crystal	symmetry	case	method	result
Ge5Si	P6_3mc	-	MS2	calculated max. energy gap near EF 0.373 eV; calculated occupied-unoccupied gap 0.373 eV
calcium indium nitride (Ca2InN)	Cmcm	(001) surface plane, 7.5 Å thick layer	PBE	mean distance to the closest neighbouring atom 2.517 Å; slab thickness between the outermost nuclei 5.338 Å; closest atom–atom distance 2.342 Å